Computed values

## CaNdMnTiO6(010) surface [Pc]
r2SCAN meta-GGA results
remark: the crystal distorts in a learned potential; 4f levels left out
depth of the conduction band minimum below the vacuum level in semilocal DFT: 4.62 eV
ionization potential (semilocal DFT): 4.74 eV

## Ag2HgSiTe2Se2 [C2], (100) surface
r2SCAN+rVV10 results
depth of the conduction band minimum below the vacuum level in semilocal DFT: 4.30 eV
ionization potential (semilocal DFT): 4.91 eV